We ran AM05 on a neutral Se vacancy (site 1 of 5) in trigonal ordered CdS0.375Se0.625 [#156] (48-atom supercell, referenced to the pure elements) (remark: doubtful: it includes the strain energy of another functional's geometry) and found that its defect formation enthalpy ΔH_f is 2.97 eV.
We ran r2SCAN meta-GGA on a neutral C vacancy in trigonal KAg3CdC6N6 [#149] (34-atom simulation cell) (remark: doubtful: it relaxed to a cell whose proportions differ from the given one's by over 8%) and found that its total spin magnetic moment of the cell is 2 μB and its maximum local spin moment is 1.562 μB.
We ran GGA-PBEsol on orthorhombic TaW3 [#71] and found that its heat of formation is -0.09 eV per atom.
We ran GGA-PBEsol on Ni substituting for Ru in MgLaRu2Ge2 [P4mm] (1 in 8) and found that its energy of substitution is 0.29 eV.
We ran HSE06 hybrid DFT on tetragonal PrMn2Ge2 [#139] and found that its computed band-gap energy is 0.00 eV.
We ran HSE06 hybrid DFT on Cu substituting for Pt (site 2 of 4) in tetragonal Hf2Pt9Zn [#123] (1/18 substitution) and found that its DOS near E_F (about ±0.4 eV) is 0.343 states/eV per atom.
When a (1 0 1)-oriented surface of tetragonal Sc5Zn4Al [#123] (6.5 Å thick film) is calculated with r2SCAN meta-GGA, the computed band-gap energy is 0.00 eV.
When rhombohedral ThOHCl [#166] is calculated with r²SCAN+D3(BJ), the lattice parameter a is 3.915 Å, the lattice parameter c is 30.33 Å, the density ρ is 7.041 g/cm3, the nearest-neighbor distance averaged over all atoms is 2.438 Å and the average interlayer distance d is 10.11 Å.
When a (1 0 0)-oriented surface of tetragonal Al4PAs2Sb [#121] (14.4 Å thick film) is calculated with HSE06 hybrid DFT, the nearest-neighbor distance averaged over all atoms is 2.437 Å, the slab thickness between the outermost nuclei is 12.42 Å and the minimum atomic pair distance r_min is 2.378 Å.
When a (001)-oriented film of LaCoGe2 (around 8 angstroms thick, outermost cobalt swapped out for nickel) is calculated with r2SCAN meta-GGA, the DOS near E_F (about ±0.2 eV) is 0.549 states/eV per atom.
We ran HSE06 hybrid DFT on In substituting for Au (site 2 of 5) in TiAu9 [C2/m] (1 in 27) and found that its DOS near E_F (about ±0.4 eV) is 0.306 states/eV per atom.
We ran HSE06 hybrid DFT on monoclinic MgCd2Te3 [#9] and found that its computed band-gap energy is 2.09 eV.